First-principles data

When TlH3F4 in R-3c, rhombohedral is calculated with DFT-r2SCAN, the me* (∥ ab) is 0.82 m_e and the me* along c is 0.61 m_e.

When Ba2OS in Pnma, orthorhombic is calculated with r2SCAN+rVV10, the me* along b is 0.43 m_e, the electron effective mass along the a axis is 0.66 m_e and the me* along c is 0.72 m_e.

When RbCoNbSe3 in P2_1/m, monoclinic is calculated with DFT-r2SCAN, the me* along b is 0.25 m_e, the conduction-band effective mass at 3° from the c axis is 8.6 m_e and the effective mass of conduction electrons along a direction inclined 3° to the reciprocal lattice vector a* is 38 m_e.

When FrAsS3 in Immm, orthorhombic is calculated with r2SCAN+rVV10, the electron effective mass along the a axis is 0.89 m_e, the me* along b is 1.3 m_e and the me* along c is 2.5 m_e.

When Cd2P2Se6 (cadmium phosphorus triselenide) in R-3, rhombohedral is calculated with r2SCAN+rVV10, the me* (∥ ab) is 0.16 m_e and the me* along c is 0.90 m_e.

When C8H8Cl2O6 in P2_1/c, monoclinic is calculated with r2SCAN+rVV10, the me* along b is 2.7 m_e and the me* along c is 4.6 m_e.

When Ca3In2Sb4 in Pnnm, orthorhombic is calculated with r2SCAN+rVV10, the me* along c is 0.16 m_e, the me* along b is 0.43 m_e and the electron effective mass along the a axis is 0.67 m_e.

When CaAl2Si6O16 in P1, triclinic is calculated with DFT-r2SCAN, the electron effective mass at 13° from the a axis is 0.55 m_e, the electron m* at 13° relative to [011] is 0.60 m_e and the electron m* at 14° relative to [1−11] is 0.61 m_e.

We ran r2SCAN+rVV10 on C14H11NO3S in P-1, triclinic and found that its electron m* at 8° relative to [1−10] is 3.6 m_e and its electron m* at 3° relative to [110] is 13 m_e.

When C15H15Cl2N3O4 in P-1, triclinic is calculated with r2SCAN+rVV10, the electron effective mass at 25° from the a axis is 3.2 m_e and the conduction-band effective mass at 4° from the c axis is 5.8 m_e.

We ran DFT-r2SCAN on AgMgIrF6 in P-31c, trigonal and found that its me* (∥ ab) is 0.63 m_e and its me* along c is 0.61 m_e.

When Lu2SnAt2 in R-3m, rhombohedral is calculated with r2SCAN+rVV10, the me* (∥ ab) is 0.23 m_e and the me* along c is 41 m_e.

We ran DFT-r2SCAN on La2Bi4O9 in P-3c1 and found that its me* (∥ ab) is 1.2 m_e and its me* along c is 0.70 m_e.

We ran DFT-r2SCAN on ZnNpF6·3H2O in C2/c and found that its conduction-band effective mass at 2° from the c axis is 34 m_e.

We ran DFT-r2SCAN on SrAuScS3 in Pnma, orthorhombic and found that its me* along b is 0.35 m_e, its electron effective mass along the a axis is 0.70 m_e and its me* along c is 2.0 m_e.

When EuO2 in C2/m is calculated with DFT-r2SCAN, the me* along b is 6.5 m_e and the electron effective mass along the a axis is 20 m_e.